DFT results

[HSE06+D3(BJ)] Hf3S2SeTe3 (R3), nanosheet, layer number N = 1 (remark: doubtful: this k-mesh is coarse for a metal): CBM depth below vacuum = 4.6 eV
[HSE06] ordered In0.6Ga0.4Sb (100) surface (I-4m2), t_film = 9.0 Å: calculated minimum direct band gap = 1.050 eV
[r²SCAN] IrNi7 (Fm-3m), In substituting for Ir, 1 in 4 (remark: doubtful): cell spin magnetic moment = 23.57 μ_B
[PBEsol] Sn2PtS4Se2, neutral S vacancy defect (Vac_S) (site 2 of 4) in a sheet, supercell of 27 atoms (remark: doubtful): IP = 5.3 eV
[HSE06] ordered Ta0.5Nb0.5W1.75Mo0.25 (P3m1), substitutional Hf on the Nb site (Hf_Nb) (14-fold site), substitution level 1/6: average DOS within approximately ±0.4 eV of the Fermi level = 0.418 states/eV per atom
[HISS] Cs2KTiF6 (Fm-3m), neutral Cu interstitial, 30-atom cell: cell spin magnetic moment = 2 μ_B, largest local spin magnetic moment μ_spin = 0.771 μ_B
[HSEsol] MgSc4Al5 (P4/mmm): calculated band gap = 0.0 eV
[PET-OMat-S (machine-learned potential)] cubic perovskite RbMgCl3, neutral Cl vacancy defect (Vac_Cl), relative to the pure elements, supercell of 40 atoms: E_f = 3.6 eV